Task: estimate the PBE0-D3(BJ)//ωB97X-D3(BJ) result for gaseous Ta(OMe)2 (name: dimethoxotantalum) (remark: a ground state's spin is unsure).
Answer: quartet-state electronic energy with respect to the doublet state -0.07 eV

Q: What does PBE0-D3(BJ)//ωB97X-D3(BJ) give for gaseous TaOBr⁻ (doublet, anion of: bromooxotantalum)?
A: The quartet-state electronic energy with respect to the doublet state is 0.13 eV.

Q: What does r2SCAN-D4//ωB97X-D3(BJ) give for gaseous Fe(C4H6)(CO)2⁺ (doublet, cation of: (butadiene)dicarbonyliron) (remark: a ground state's spin is unsure)?
A: The quartet-state electronic energy with respect to the doublet state is 0.60 eV.

Q: What does B2GP-PLYP-D3(BJ)//ωB97X-D3(BJ) give for gaseous ZrCp(NH2)⁻ (doublet, anion of: amido(cyclopentadienyl)zirconium) (remark: a ground state's spin is unsure; spin-contaminated)?
A: The quartet-state electronic energy with respect to the doublet state is 0.01 eV.

Task: estimate the B2GP-PLYP-D3(BJ)//ωB97X-D3(BJ) result for gaseous Fe(chd)(CO)2⁺ (doublet, cation of: dicarbonyl(1,3-cyclohexadiene)iron).
Answer: quartet-state electronic energy with respect to the doublet state 0.67 eV

Q: What does ωB97M-V//ωB97X-D3(BJ) give for gaseous Ir(hfac)⁻ (doublet, anion of: (hexafluoroacetylacetonato)iridium) (remark: spin-contaminated)?
A: The quartet-state electronic energy with respect to the doublet state is 0.38 eV.

Q: What does r2SCAN-D4//ωB97X-D3(BJ) give for gaseous IrF2(NH2)⁺ (doublet, cation of: amidodifluoroiridium)?
A: The quartet-state electronic energy with respect to the doublet state is 0.60 eV.

Q: What does ωB97M-V//ωB97X-D3(BJ) give for gaseous Ta(NEtMe)2 (name: bis(ethylmethylamido)tantalum)?
A: The quartet-state electronic energy with respect to the doublet state is 0.37 eV.

Task: estimate the B2GP-PLYP-D3(BJ)//ωB97X-D3(BJ) result for gaseous Co(NO)⁺ (doublet, cation of: nitrosylcobalt).
Answer: quartet-state electronic energy with respect to the doublet state 0.17 eV

Task: estimate the B2GP-PLYP-D3(BJ)//ωB97X-D3(BJ) result for gaseous Ta(NMe2)2 (name: bis(dimethylamido)tantalum).
Answer: quartet-state electronic energy with respect to the doublet state 0.41 eV

Q: What does B2GP-PLYP-D3(BJ)//ωB97X-D3(BJ) give for gaseous Ru(OAc)2⁻ (doublet, anion of: bis(acetato)ruthenium)?
A: The quartet-state electronic energy with respect to the doublet state is 0.09 eV.

Q: What does r2SCAN-D4//ωB97X-D3(BJ) give for gaseous PtOCl2⁻ (doublet, anion of: dichlorooxoplatinum)?
A: The quartet-state electronic energy with respect to the doublet state is 0.06 eV.

Task: estimate the ωB97M-V//ωB97X-D3(BJ) result for gaseous WF2(NH2) (name: amidodifluorotungsten) (remark: a ground state's spin is unsure).
Answer: quartet-state electronic energy with respect to the doublet state 0.04 eV

Task: estimate the r2SCAN-D4//ωB97X-D3(BJ) result for gaseous RhOF⁺ (doublet, cation of: fluorooxorhodium).
Answer: quartet-state electronic energy with respect to the doublet state 0.27 eV

Task: estimate the r2SCAN-D4//ωB97X-D3(BJ) result for gaseous Hf(MeCp)Me⁻ (doublet, anion of: methyl(methylcyclopentadienyl)hafnium).
Answer: quartet-state electronic energy with respect to the doublet state 0.26 eV

Q: What does B2GP-PLYP-D3(BJ)//ωB97X-D3(BJ) give for gaseous MoCp(NH2)⁻ (doublet, anion of: amido(cyclopentadienyl)molybdenum) (remark: spin-contaminated; an electronic state is unsure)?
A: The quartet-state electronic energy with respect to the doublet state is 0.06 eV.

Task: estimate the B2GP-PLYP-D3(BJ)//ωB97X-D3(BJ) result for gaseous ZrClI⁻ (doublet, anion of: chloroiodozirconium) (remark: a ground state's spin is unsure).
Answer: quartet-state electronic energy with respect to the doublet state 0.24 eV

Q: What does r2SCAN-D4//ωB97X-D3(BJ) give for gaseous Mo(CO)(PMe3)⁻ (doublet, anion of: carbonyl(trimethylphosphine)molybdenum) (remark: a ground state's spin is unsure)?
A: The quartet-state electronic energy with respect to the doublet state is 0.02 eV.

Q: What does PBE0-D3(BJ)//ωB97X-D3(BJ) give for gaseous TiCl(NMe2)⁻ (doublet, anion of: chloro(dimethylamido)titanium) (remark: a ground state's spin is unsure)?
A: The quartet-state electronic energy with respect to the doublet state is -0.01 eV.

Q: What does B2GP-PLYP-D3(BJ)//ωB97X-D3(BJ) give for gaseous PtOBr2⁻ (doublet, anion of: dibromooxoplatinum)?
A: The quartet-state electronic energy with respect to the doublet state is 0.12 eV.

Q: What does PBE0-D3(BJ)//ωB97X-D3(BJ) give for gaseous Mo(O)H2⁻ (doublet, anion of: dihydridooxomolybdenum) (remark: a ground state's spin is unsure)?
A: The quartet-state electronic energy with respect to the doublet state is -0.13 eV.

Q: What does B2GP-PLYP-D3(BJ)//ωB97X-D3(BJ) give for gaseous Zr(OMe) (name: methoxozirconium) (remark: spin-contaminated)?
A: The quartet-state electronic energy with respect to the doublet state is 0.44 eV.

Q: What does ωB97M-V//ωB97X-D3(BJ) give for gaseous MoOCl(NEt2)⁻ (doublet, anion of: chloro(diethylamido)oxomolybdenum)?
A: The quartet-state electronic energy with respect to the doublet state is 0.24 eV.

Q: What does ωB97M-V//ωB97X-D3(BJ) give for gaseous TiCp(NH2)⁻ (doublet, anion of: amido(cyclopentadienyl)titanium) (remark: a ground state's spin is unsure; spin-contaminated; more diffuse functions might bind the anion more; the ion is at best metastable)?
A: The quartet-state electronic energy with respect to the doublet state is 0.09 eV.

Task: estimate the PBE0-D3(BJ)//ωB97X-D3(BJ) result for gaseous NiS⁻ (doublet, anion of: nickel monosulfide) (remark: a ground state's spin is unsure).
Answer: quartet-state electronic energy with respect to the doublet state 0.12 eV

Task: estimate the B2GP-PLYP-D3(BJ)//ωB97X-D3(BJ) result for gaseous Rh(NH2)2 (name: diamidorhodium).
Answer: quartet-state electronic energy with respect to the doublet state 0.57 eV

Q: What does B2GP-PLYP-D3(BJ)//ωB97X-D3(BJ) give for gaseous IrCl2Br2 (name: dibromodichloroiridium) (remark: a ground state's spin is unsure)?
A: The quartet-state electronic energy with respect to the doublet state is 0.05 eV.

Q: What does PBE0-D3(BJ)//ωB97X-D3(BJ) give for gaseous NiCl2(NCMe)⁺ (doublet, cation of: (acetonitrile)dichloronickel)?
A: The quartet-state electronic energy with respect to the doublet state is 0.19 eV.

Q: What does ωB97M-V//ωB97X-D3(BJ) give for gaseous Ru(Me-amd)2⁺ (doublet, cation of: bis(N,N'-dimethylacetamidinato)ruthenium) (remark: a ground state's spin is unsure)?
A: The quartet-state electronic energy with respect to the doublet state is 0.00 eV.

Q: What does PBE0-D3(BJ)//ωB97X-D3(BJ) give for gaseous IrOBr⁺ (doublet, cation of: bromooxoiridium)?
A: The quartet-state electronic energy with respect to the doublet state is 0.21 eV.

Task: estimate the B2GP-PLYP-D3(BJ)//ωB97X-D3(BJ) result for gaseous RhCl(CO)⁺ (doublet, cation of: carbonylchlororhodium).
Answer: quartet-state electronic energy with respect to the doublet state 0.41 eV

Q: What does ωB97M-V//ωB97X-D3(BJ) give for gaseous CoCp(CO)(NH3)⁺ (doublet, cation of: ammine(carbonyl)(cyclopentadienyl)cobalt)?
A: The quartet-state electronic energy with respect to the doublet state is 0.47 eV.